vdW-DF-cx gives N replacing S (N(S)) (site 2 of 3) in Pb3SnS4 [Pmn21] (1 in 16) (remark: doubtful: it includes the strain energy of another functional's geometry) a ΔE_sub of 2.9 eV.
HSE03 gives the (0 0 1) surface plane of CaPdIn2 [Cmcm] (7.7 Å film) (remark: doubtful) a density of states within about 0.2 eV of the Fermi energy of 0.537 states/eV per atom.
HSE06 predicts that neutral Sb on the P site (Sb(P)) (site 2 of 3) in ordered In0.5Al0.5P0.5Sb0.5 [Pmm2] (24-atom cell, from the pure elements) (remark: doubtful: it includes the strain energy of another functional's geometry) has a formation energy of 0.6 eV.
r2SCAN+SOC predicts that Bi replacing Si (Bi(Si)) (next to 1 Mo, 5 Si, 2 V and 2 W) in ordered VW0.5Mo0.5Si4 [P2/m] (1 in 16) has a density of states within about 0.4 eV of the Fermi energy of 0.293 states/eV per atom.
rev-vdW-DF2 predicts that AgGaP2S6 [C2] has an optical absorption threshold at 10 per micron of 2.587 eV, a R at 589 nm of 27.58 %, a RI at 589 nm of 3.202, an Im(ñ) at 589 nm of 0.164, a RI at 193 nm of 2.543 and an Im(ñ) at 193 nm of 2.042.
PBEsol predicts that the (1 1 0) surface plane of Ir2Co3 [I4/mmm] (7.5 Å film) has an average distance from each atom to its closest neighbor of 2.401 Å, a z_max − z_min of the slab's atomic positions of 5.559 Å and a shortest interatomic distance of 2.327 Å.
PET-OMat-S (machine-learned potential) gives the (1 0 0) surface plane of ordered GaP0.6Sb0.4 [Imm2] (8.1 Å film) an E_surf of 0.5 J/m^2.
AM05 gives Ca3IrSn3 [P-1] a density of states within about 0.4 eV of the Fermi energy of 0.458 states/eV per atom.